Computed values

LDA predicts that wz-ZnO with a cation-site Mg concentration of 50% ((0001) film, -2% epitaxial strain, one Zn24Mg24O48 SQS supercell, single-domain state) (remark: not checked against measurements) has a piezoelectric coefficient e33 of 1.23 C/m², a piezoelectric coefficient e31 of -0.74 C/m², a piezoelectric coefficient e15 of -0.58 C/m² and a piezoelectric stress constant e31,f of a clamped thin film of -1.34 C/m².